Computed values

Cleavage along a (10-10) plane doped with Se at N sites in hexagonal aluminum nitride (AlN) (P63mc) (wurtzite structure, 1.62 Se per nm² or 1 per 4 primitive cells of the plane, neutral cell, cut between atomic planes 1.79 Å apart, with Al and N outermost on both sides) was studied in r2SCAN, where its largest atomic magnetic moment (rigidly separated, far apart) equals 0.05 μB.